Task: estimate the r2SCAN result for Sc3TiIr4 in P4/mmm.
Answer: density of states at the Fermi level 0.41 per eV per atom

Q: What does r²SCAN+rVV10 give for C7H6N2S in P2_1/m, #11?
A: The C 2p PDOS per atom integrated over occupied states is 2.7, the barycentre of the filled part of the C 2p band referenced to the valence band edge Ev is -5.17 eV, the H 1s PDOS per atom integrated over occupied states is 0.6, the barycentre of the filled part of the H 1s band referenced to the valence band edge Ev is -6.52 eV, the N 2p PDOS per atom integrated over occupied states is 3.5 and the barycentre of the filled part of the N 2p band referenced to the valence band edge Ev is -6.53 eV.